DFT results

Q: What does r2SCAN+rVV10 give for Zn2Sn2Sb3P (C2)?
A: The G is 30 GPa and the Young's modulus of elasticity is 77 GPa.

Q: What does DFT-r2SCAN give for spinel cadmium aluminum sulfide?
A: The G is 36 GPa and the Young's modulus of elasticity is 96 GPa.